1. 4H-SiC (P63mc), Ge on Si's site next to a vacancy of C, on the hexagonal site of Si and the quasi-cubic site of C, net spin 1 μB at charge +1 and 0 μB at charge 0: DD-r²SCAN (remark: a lower electronic state was found; such values missed their lab check) full width at half maximum of the emission band at 0 K for electron capture at charge +1 0.39 eV, luminescence band width at 0 K for capture of a hole by the defect with charge 0 0.42 eV
2. sapphire (Al₂O₃), W interstitial defect (Wᵢ), net spin 0 μB at charge +6 and 1 μB at charge +5, in a metastable form at charge +5: r2SCAN (remark: the same atoms are lower as another defect; one charge is never the lowest (negative U); an unsure charge correction; one charge would lose its carrier to a band; such values missed their lab check) full width at half maximum of the emission band at 0 K for electron capture at charge +6 0.73 eV
3. Si2N2O (Cmc21), Bi on Si's site, net spin 1 μB at charge 0 and 0 μB at charge -1: DD-r²SCAN (remark: such values missed their lab check) full width at half maximum of the emission band at 0 K for electron capture at charge 0 0.49 eV, luminescence band width at 0 K for capture of a hole by the defect with charge -1 0.51 eV
4. c-BN, Ti substituting for B (Ti_B), net spin 1 μB at charge 0 and 2 μB at charge -1: r2SCAN (remark: such values missed their lab check) luminescence band width at 0 K for capture of a hole by the defect with charge -1 0.52 eV
5. diamond (C), substitutional Li dopant (Li_C), net spin 2 μB at charge -1 and 1 μB at charge -2: HSE06 (remark: such values missed their lab check) luminescence band width at 0 K for capture of a hole by the defect with charge -2 0.24 eV
6. A-type La₂O₃, C substituting for O (C_O), net spin 1 μB at charge +3 and 2 μB at charge +2, in a metastable form at charge +2: DD-r²SCAN (remark: one charge is never the lowest (negative U); the host also self-traps holes; such values missed their lab check) luminescence band width at 0 K for capture of a hole by the defect with charge +2 0.44 eV
7. zinc-blende GaAs (F-43m), Zn on Ga's site next to a vacancy of Ga, net spin 0 μB at charge -2 and 1 μB at charge -3: r2SCAN (remark: the same atoms are lower as another defect; the spin is unsure; the pair isn't bound at some charges; such values missed their lab check) full width at half maximum of the emission band at 0 K for electron capture at charge -2 0.07 eV, luminescence band width at 0 K for capture of a hole by the defect with charge -3 0.06 eV
8. zinc blende GeSi, P–vacancy complex (P_Ge–V_Si), an ordered alloy, net spin 2 μB at charge -1 and 1 μB at charge -2: HISS (remark: the spin is unsure; such values missed their lab check) luminescence band width at 0 K for capture of a hole by the defect with charge -2 0.13 eV
9. β-N₄Si₃, Ge–H complex (Ge_Si–Hᵢ), net spin 1 μB at charge -2 and 0 μB at charge -3, in a metastable form at charge -2: r2SCAN (remark: it has rearranged away from the named sites; one charge is never the lowest (negative U); the pair isn't bound at some charges; such values missed their lab check) luminescence band width at 0 K for capture of a hole by the defect with charge -3 0.53 eV
10. AlN, Mg–H complex (Mg_Al–Hᵢ), net spin 1 μB at charge -1 and 0 μB at charge -2: r2SCAN (remark: one charge is never the lowest (negative U); the pair isn't bound at some charges; such values missed their lab check) full width at half maximum of the emission band at 0 K for electron capture at charge -1 0.79 eV, luminescence band width at 0 K for capture of a hole by the defect with charge -2 0.60 eV
11. beta-Ga₂O₃, Co substituting for Ga (Co_Ga), on the Ga site with 6 O neighbours at a mean 2.00 Å, net spin 2 μB at charge 0 and 3 μB at charge -1, in a metastable form at charge 0: HISS (remark: a lower electronic state was found; such values missed their lab check) full width at half maximum of the emission band at 0 K for electron capture at charge 0 0.66 eV
12. monoclinic HfO₂ (P2₁/c), Ti–H complex (Ti_Hf–Hᵢ), net spin 0 μB at charge -1 and 1 μB at charge -2, in a metastable form at charge -1: r2SCAN (remark: one charge is never the lowest (negative U); the pair isn't bound at some charges; the host also self-traps holes; such values missed their lab check) luminescence band width at 0 K for capture of a hole by the defect with charge -2 0.53 eV
13. monoclinic O₂Zr, Fe substituting for Zr (Fe_Zr), net spin 4 μB at charge 0 and 5 μB at charge -1: HISS (remark: the spin is unsure; such values missed their lab check) full width at half maximum of the emission band at 0 K for electron capture at charge 0 0.65 eV
14. Si, In–Ni complex (In_Si–Niᵢ), net spin 1 μB at charge 0 and 0 μB at charge -1, in a metastable form at charge 0: DD-r²SCAN (remark: depends on the cell's size; such values missed their lab check) full width at half maximum of the emission band at 0 K for electron capture at charge 0 0.06 eV, luminescence band width at 0 K for capture of a hole by the defect with charge -1 0.04 eV
15. GaN, Li–Mg complex (Li_Ga–Mg_Ga), net spin 1 μB at charge 0 and 2 μB at charge -1, in a metastable form at charge -1: HISS (remark: a lower electronic state was found; such values missed their lab check) luminescence band width at 0 K for capture of a hole by the defect with charge -1 0.46 eV
16. bromellite (BeO), O-site vacancy (V_O), net spin 1 μB at charge -1 and 0 μB at charge -2: HSE06 (remark: one charge is never the lowest (negative U); such values missed their lab check) luminescence band width at 0 K for capture of a hole by the defect with charge -2 0.72 eV